| Crystal | Space group | System | Functional | Remark | Result | measured |
|---|---|---|---|---|---|---|
| bare TiN(100) | - | ordered monolayer of the carboxylic acid C7H6O2 (R-COOH → RCOO* + ½ H2, R = phenyl), 4.48 molecules per nm², 2 per cell | r2SCAN+rVV10 on rev-vdW-DF2 geometries | not checked against measurements | reaction energy per molecule relative to the uncoated surface and gas-phase molecules (negative = favorable) -2.88 eV; work function Φ of the uncoated substrate 2.79 eV | - |
| glassy HfF4 | - | reaction Hf* + F* + H(Me2amd)(g) → Hf(Me2amd)* + HF(g) (Me2amd = N,N'-dimethylacetamidinate) at a top Hf atom (originally bonded to 6 F), 1.39 nm² cell | ωB97M-V//r2SCAN+rVV10 | not checked against measurements; one site of one small amorphous model | ΔE of ligand uptake -0.59 eV | - |
| ZrSi2 (011) | Cmcm, No. 63 | outer planes as cut: Zr/Si/Si/Zr at depths of 0.0/0.2/0.6/0.8 Å, axes: 3.7 × 14.8 × 3.7 Å | r2SCAN+rVV10//rev-vdW-DF2 | not checked against measurements | electron work function 3.74 eV | ZrSi2 (Cmcm): work function = 4.1 eV |
| Ga/F co-substituted polar orthorhombic ZrO2, Ga at 3.12% of the cation sublattice and F at 1.56% of the anion sublattice | - | stress-free, one quasi-random Zr31GaO63F cell, uniform polarization reversal with oxygen crossing the cation planes, through Pbcm | r2SCAN+rVV10 | - | mean anion displacement relative to the cations 0.726 Å; Z* of an anion averaged over its travel -1.99 e | - |
| bare Pt(111) | - | reaction MoF6 → MoF5* + F*, 1.07 nm² cell | r2SCAN+rVV10 | not checked against measurements; its electronic state is in doubt | energy of the adsorbed products relative to the separated reactants 0.10 eV | - |
| gaseous TaCl(NH2) | - | name: amidochlorotantalum | ωB97M-V//ωB97X-D3(BJ) | a ground state's spin is unsure; spin-contaminated | tantalum 6s content of the orbital vacated by vertical electron removal 55 %; tantalum 5d content of the orbital vacated by vertical electron removal 41 %; rms radius of the hole orbital for vertical ionization 1.7 Å | - |
| amorphous Al2O3 film on amorphous SiO2 | - | O atom (bonded to 3 Al at 1.77 to 1.88 Å; 2.3 Å from the defect's centre; 3.7 Å into the amorphous Al2O3 from the interface) at interstitial H (charge -1; 2.2 Å into the amorphous Al2O3 from the interface) in a stack | PBEsol ΔSCF on HSE06 geometries | atoms' shifts narrowly missed their lab check; one small model of the interface; includes a wider rearrangement of the stack | O 1s core-level shift with respect to the mean binding energy in the interior of a-Al2O3 without the defect -0.28 eV; initial-state part of ΔEB(O 1s) w.r.t. the mean EB of interior sites in amorphous Al2O3 with the defect absent -0.24 eV; ΔBE(O 1s), final-state component, w.r.t. avg. BE inside defect-free a-Al2O3 -0.04 eV | - |
| amorphous In-Ga oxide (In:Ga = 3:1) | - | O atom (neighbours Ga at 1.92 Å (which has 5 O), In at 2.11 Å (6 O), In at 2.14 Å (6 O), In at 2.63 Å (6 O); 2.02 Å from the defect) at an O vacancy (charge +1; the missing O was bonded to 3 In and 1 Ga; nearest metals Ga at 1.7 Å, In at 1.9 Å, In at 2.4 Å, In at 3.2 Å and Ga at 3.4 Å) | HSE06 on r2SCAN geometries | not checked against measurements; a learned potential made the glass; it may ionize in a larger cell; this form is never the stable one in HSE06 | ¹⁷O isotropic hfcc -47.3 MHz; ¹⁷O hyperfine coupling Axx (smallest-magnitude principal value) -40.0 MHz; intermediate-magnitude principal value of the ¹⁷O hyperfine tensor -40.2 MHz; largest-magnitude principal component of the oxygen-17 hyperfine interaction -61.7 MHz | - |
| interstitially incorporated O2 molecule in amorphous-phase Ga2O3 | - | at a site beside a void where it rests at charge 0 as a triplet O2 molecule, with O bonded to no metal, and O bonded to no metal, Fermi level at the conduction band minimum, against O2 gas | DD-PBE0 | a learned potential made the glass; not checked against measurements, and a related check on crystals missed; without dispersion; one site in one model | ΔEf (charge 0) 1.37 eV; ΔEf (charge -1) -0.19 eV; ΔEf (charge -2) -1.76 eV | - |
| an O vacancy in amorphous In-Ga oxide (In:Ga = 1:5) | - | 180-atom sample no. 1 | HSE06 (relaxed in HSE06) + transition-state theory with r2SCAN prefactors | a learned potential made the glass; not checked against measurements | activation energy Ea for diffusion of the defect with charge +2 between 100 and 400 °C 1.59 eV; log10 of the pre-exponential factor of the diffusion coefficient in cm²/s, q = +2, from 100 to 400 °C -1.8 | - |
| α-cristobalite SiO2(101) surface with 4.9 single silanol groups per nm² | - | band of the wag of CH2 bonded to two C (one mode per cell) at the reacting site after the step O-H* + Si(nPr)Cl3 → O-Si(nPr)Cl2* + HCl, 1.6 nm² cell | r2SCAN+rVV10 | the product may have lower forms | assigned motion's contribution to the vibrational band 65 % | - |
| Ir | Fm-3m, No. 225 | bound vacancy–iodine pair, I next to 12 Ir, including the vacancy's formation, I taken from HI with release of H2 | PBEsol on rescaled r2SCAN geometries | not checked against measurements | solution energy without ZPE correction 4.25 eV; solution energy E_sol with r²SCAN ZPE 4.25 eV | - |